Simulation summary

[DFT-r2SCAN] Sc8Te4Se3S (R-3m): wavelength (dip in reflectance) = 450 nm, reflectance (dip in reflectance) = 22 %
[DFT-r2SCAN] Y2ScIr4Ga3 (P-4m2): states at Fermi level with spin-orbit coupling = 0.52 per eV per atom
[r2SCAN+U] NaTl2CuF8 (P-1): plasma frequency = 1.66 eV, rms Fermi velocity = 3.63 ×10⁵ m/s, resistivity times mean free path = 69.4 ×10⁻¹⁶ Ω m², lowest plasma frequency = 0.69 eV, highest plasma frequency = 2.18 eV, resistivity times mean free path along best axis = 40.9 ×10⁻¹⁶ Ω m²
[DFT-r2SCAN] CaCo2Ga5 (Immm): interband ε2 (3 eV) = 13, interband ε2 (5 eV) = 8.7
[DFT-HSE06] ordered Cs0.6Li0.4I (Imm2): calculated band gap = 4.8 eV
[r2SCAN+U shifted to the HSE06 gap] CaVSi2O7 (C2): refractive index at long wavelengths = 1.87, electronic permittivity = 3.50, refractive index at 589 nm = 1.92, birefringence at long wavelengths = 0.118, birefringence at 589 nm = 0.143, Abbe number = 21
[DFT-r2SCAN] Ni7Rh3 (C2/m): shear modulus = 104 GPa, Young's modulus = 270 GPa, Poisson ratio = 0.30, density = 10.2 g/cm³, hydrostatic bulk modulus = 225 GPa, universal anisotropy index = 0.73
[r2SCAN+rVV10] Tl2DyBiS4 (P2/m): hole mass (at 3° from the normal to the ab plane) = 0.29 m_e, hole mass (at 3° from a) = 0.61 m_e, hole mass (along b) = 0.67 m_e
[r2SCAN + SOC] Sr6YSc(BO3)6 (R-3): valence spin splitting = 0.00 meV, valence spin splitting coefficient α = 0.00 eV Å, conduction spin splitting = 0.00 meV, conduction spin splitting coefficient α = 0.00 eV Å
[DFT-r2SCAN] NaLiBeF4 (Pnma): r2SCAN gap without the coupling = 8.56 eV
[DFT-HSE06] cubic perovskite cesium calcium hydride: calculated least direct gap = 4.30 eV, calculated band gap with spin-orbit coupling = 4.26 eV
[DFT-r2SCAN] La2YGe2 (P4/mbm) (remark: metallic, and in good metals electrons carry most of the heat): bulk over shear modulus = 1.66, longitudinal sound speed = 4.33 km/s, transverse sound speed = 2.50 km/s, mean sound speed = 2.78 km/s, Debye temperature = 272 K, minimum lattice thermal conductivity = 0.56 W/(m K)